crystal & system & functional & remark & minimum in-plane principal strain applied to the electrode to match the film (positive for tension) [%] & higher principal epitaxial strain of the electrode on the film (tensile positive) [%] \\
\hline
short-circuited TaN(111)/Al0.86B0.14N(0001)/TaN(111) capacitor with a wurtzite film and N-terminated electrodes & film thickness 8 cation layers, ordered zigzag chains of the minor cation, B1-TaN constrained to the film's in-plane lattice, one domain & r2SCAN+rVV10 & not checked against measurements & -2.4 & -2.1 \\